DFT results

[GGA-PBEsol] Hf4ZrSe10, isolated sheet, +0.75% in-plane biaxial strain (remark: doubtful: the result may have an error that comes from the set-up or the analysis): CBM effective mass = 0.32 m_0
[r²SCAN] orthorhombic magnesium silicon nitride (Pna21): CBM effective mass = 0.36 m_0
[mBJ] rhombohedral SrZnGe2O6 (R-3): CBM effective mass = 0.51 m_0
[mBJ] monoclinic Al6As5Sb (Pm) (remark: doubtful): CBM effective mass = 0.35 m_0